formula  symmetry  method  ⟨d_NN⟩ (Mg site, 4-fold coordination) [angstrom]
monoclinic ordered Mg₀.₅Hg₀.₅Se₀.₅Te₀.₅  Cm  PBEsol  2.692